Within AM05, MoAs<sub>2</sub> (Cmc2<sub>1</sub>, orthorhombic) (-1% biaxial strain in the (001) plane) is found to have a calculated band gap of 0.00 eV. In the lab, unstrained MoAs2 (C2/m) shows a band gap of 0 eV (a metal, no gap).
Within DFT (PBEsol), Na2TlInBr4 (P-1) is found to have a mean electron mass of 0.35 m_e.